{"formula": "Nb3Sb", "sg": "P42/mmc, #131", "case": "neutral Nb-on-Sb antisite, biaxially strained by -2.4% in the (001) plane, supercell of 32 atoms, niobium-rich", "xc": "r2SCAN+SOC", "remark": "doubtful: it includes the strain energy of another functional's geometry", "formation energy [eV]": 0.31}
{"formula": "half-Heusler ScNiSb", "sg": "F-43m", "case": "neutral Sc-on-Ni antisite, 24-atom cell, from the pure elements", "xc": "PET-OMat-S (machine-learned potential)", "formation energy [eV]": 4.23}
{"formula": "In2GaAlO6", "sg": "P-6m2, #187", "case": "neutral missing O atom (next to 1 Al), 30-atom supercell, elemental reference states", "xc": "SevenNet-0 (machine-learned potential)", "formation energy [eV]": 4.50}
{"formula": "Ti2MoNi", "sg": "Fm-3m, #225", "case": "neutral Ti-on-Mo antisite, 32-atom supercell, elemental reference states", "xc": "DFT (LDA)", "remark": "doubtful: it includes the strain energy of another functional's geometry", "formation energy [eV]": 0.81}
{"formula": "Pt2Si3", "sg": "P63/mmc", "case": "neutral Pt-on-Si antisite (4-fold site), 30-atom cell, Pt-rich", "xc": "DFT-PBEsol", "formation energy [eV]": -0.44}
{"formula": "ordered Sc0.8Al0.2N", "sg": "C2/m, #12", "case": "neutral missing N atom (next to 1 Al and 5 Sc), 30-atom supercell, elemental reference states", "xc": "DFT-PBE", "remark": "doubtful: it includes the strain energy of another functional's geometry", "formation energy [eV]": 3.18}
{"formula": "CuAu-ordered GaP0.5As0.5", "case": "neutral missing P atom, 32-atom supercell, elemental reference states", "xc": "DFT-PBE", "remark": "doubtful: it includes the strain energy of another functional's geometry", "formation energy [eV]": 2.95}
{"formula": "InGaO3", "sg": "Cm, #8", "case": "neutral Ga-on-In antisite (6-fold site), 30-atom supercell, elemental reference states", "xc": "PBE+D3(BJ)", "remark": "doubtful: it includes the strain energy of another functional's geometry", "formation energy [eV]": -0.93}
{"formula": "ordered Sc0.5Ga0.5N", "sg": "P3m1, #156", "case": "neutral Ga-on-Sc antisite, 36-atom supercell, elemental reference states", "xc": "DFT-r2SCAN", "formation energy [eV]": 2.41}
{"formula": "Mg3Zn4O7", "sg": "R3m", "case": "neutral Zn vacancy (site 1 of 4), 42-atom cell, from the pure elements", "xc": "DFT-PBEsol", "formation energy [eV]": 5.71}
{"formula": "Pt3CuAl4", "sg": "R3, #146", "case": "neutral missing Al atom (next to 2 Cu and 5 Pt), 32-atom supercell, elemental reference states", "xc": "PET-OMAD-S (machine-learned potential)", "formation energy [eV]": 1.86}
{"formula": "MoSeS", "sg": "P-3m1, #164", "case": "neutral S-on-Mo antisite (next to 6 Se), 36-atom supercell, elemental reference states", "xc": "MACE-MPA-0+D3(BJ) (machine-learned potential)", "formation energy [eV]": 4.10}
{"formula": "anti-ThCr2Si2-type La2BiO2", "case": "neutral missing Bi atom, 25-atom supercell, elemental reference states", "xc": "DFT-r2SCAN", "formation energy [eV]": 1.34}
{"formula": "ordered Mg0.5Zn0.5O", "sg": "C2/m, #12", "case": "neutral missing Mg atom, 48-atom supercell, elemental reference states", "xc": "DFT-PBEsol", "formation energy [eV]": 7.17}
{"formula": "SiO2", "sg": "C2", "case": "neutral Cu interstitial, 36-atom cell, O-rich", "xc": "DFT-r2SCAN", "formation energy [eV]": 3.70}
{"formula": "ordered W0.75Mo0.25Te2", "sg": "Pm, #6", "case": "neutral missing Te atom (site 8 of 8), 24-atom supercell, elemental reference states", "xc": "optB88-vdW", "remark": "doubtful: it includes the strain energy of another functional's geometry", "formation energy [eV]": 1.88}
{"formula": "LiRuSn4", "sg": "I4/mcm", "case": "neutral Li-on-Sn antisite, 24-atom cell, from the pure elements", "xc": "SevenNet-l3i5 (machine-learned potential)", "formation energy [eV]": -0.18}
{"formula": "CuCrSe2", "sg": "R3m", "case": "neutral Se vacancy (6-fold site), 28-atom cell, from the pure elements", "xc": "DFT-PBE", "remark": "doubtful: it includes the strain energy of another functional's geometry", "formation energy [eV]": 0.47}
{"formula": "cubic SrSi2", "case": "neutral interstitial B, 24-atom host supercell, Sr-rich regime", "xc": "rSCAN", "remark": "doubtful: it includes the strain energy of another functional's geometry", "formation energy [eV]": 2.15}
{"formula": "TaNbCo4", "sg": "F-43m", "case": "neutral Co vacancy, 24-atom cell, from the pure elements", "xc": "DFT-PBE", "formation energy [eV]": 2.13}
{"formula": "MgZn5O6", "sg": "R3", "case": "neutral O vacancy (site 4 of 4), 24-atom cell, from the pure elements", "xc": "SevenNet-l3i5 (machine-learned potential)", "formation energy [eV]": 4.53}
{"formula": "Pb4SnTe5", "sg": "C2/m, #12", "case": "neutral missing Pb atom (site 2 of 2), 30-atom supercell, elemental reference states", "xc": "DFT-PBEsol", "remark": "doubtful", "formation energy [eV]": 1.36}
{"formula": "In3AlN4", "sg": "Pm", "case": "neutral In-on-Al antisite, 32-atom cell, from the pure elements", "xc": "SevenNet-0+D3(BJ) (machine-learned potential)", "formation energy [eV]": 2.51}
{"formula": "ordered Cd0.5Zn0.5O", "sg": "R3m, #160", "case": "neutral missing Zn atom, 28-atom supercell, elemental reference states", "xc": "PBE+D3", "remark": "doubtful: it includes the strain energy of another functional's geometry", "formation energy [eV]": 5.59}
{"formula": "B20 PtAl", "sg": "P213, #198", "case": "neutral missing Pt atom, 32-atom host supercell, Al-rich regime", "xc": "DFT-r2SCAN", "formation energy [eV]": -0.03}
{"formula": "Ta", "sg": "Im-3m, #229", "case": "neutral interstitial H, 32-atom supercell, elemental reference states", "xc": "DFT-r2SCAN", "formation energy [eV]": -0.46}
{"formula": "Sb2As2Se3Te3", "sg": "Cm, #8", "case": "neutral missing Te atom (site 2 of 3), 30-atom supercell, elemental reference states", "xc": "revTPSS", "remark": "doubtful: it includes the strain energy of another functional's geometry", "formation energy [eV]": 1.12}
{"formula": "gamma-Ge3N4", "sg": "Fd-3m, #227", "case": "neutral missing Ge atom (4-fold site), 28-atom host supercell, N-rich regime", "xc": "DFT (LDA)", "remark": "doubtful: it includes the strain energy of another functional's geometry", "formation energy [eV]": 7.91}
{"formula": "YVO4", "sg": "I41/amd, #141", "case": "neutral missing vanadium atom, 36-atom supercell, elemental reference states", "xc": "DFT-r2SCAN", "formation energy [eV]": 13.35}
{"formula": "Bi3SbTe6", "sg": "Cm, #8", "case": "neutral Te interstitial, 30-atom supercell, elemental reference states", "xc": "r2SCAN+D3(BJ)", "formation energy [eV]": 1.67}
{"formula": "AuInO2", "sg": "R-3m, #166", "case": "neutral Au interstitial, 28-atom supercell, elemental reference states", "xc": "r2SCAN+rVV10", "remark": "doubtful: it includes the strain energy of another functional's geometry", "formation energy [eV]": 2.64}
{"formula": "fcc Cu", "case": "neutral monovacancy, 27-atom supercell, elemental reference states", "xc": "DFT-PBEsol", "formation energy [eV]": 1.15, "lab value": "Cu (fcc, Fm-3m): vacancy formation energy 1.17 eV (differential dilatometry)"}